Simulation summary

α-cristobalite SiO2(101) with 4.9 single silanols per nm², etch step (*O)3SiF + FNO(g) → (*O)2SiF2 + *ONO (FNO breaking the Si-O back bond), 1.63 nm² cell by r²SCAN+rVV10 (remark: this method missed its lab check on barriers; a lower path may exist) => activation energy from the adsorbed state 0.79 eV, TS energy relative to separated reactants 0.28 eV, reverse reaction barrier 0.11 eV, overall barrier (largest rise from any state to a later one) 0.79 eV
clean Si(001)-(2×1), reaction SiCl2(g) → SiCl2* (addition to dangling bonds; the Si atom bridges the two sites) at neighbouring atoms of two dimers in one row (bare Si and bare Si), 2.36 nm² simulation cell by r²SCAN+rVV10 (remark: this method missed its lab check on barriers; a state with two lone dangling bonds may have a lower, spin-polarized form; no saddle was found) => ΔE‡ (from the start of the path) 0.00 eV